Computed values

LDA run on Cu3In2GaTe6 (Cm) (remark: doubtful: it includes the strain energy of another functional's geometry) finished: excess enthalpy over a mechanical mixture of R3m CuGaTe2 and R3m CuInTe2 = 0.249 meV/atom